Simulation summary

Task: estimate the DFT-r2SCAN result for rhombohedral Ir1 Mg2 O6 Rh1 (R3).
Answer: μ_0M_s 0.23 T and spin polarization of the density of states at the Fermi level -100 %

Task: estimate the DFT-r2SCAN result for RbNp(PO4)2 (P-3).
Answer: μ_0M_s 0.12 T

Task: estimate the r2SCAN+rVV10 result for NpCl4 (I41/amd).
Answer: μ_0M_s 0.27 T

Task: estimate the DFT-r2SCAN result for C36 HfZn2.
Answer: μ_0M_s 0.25 T and spin polarization of the density of states at the Fermi level -12 %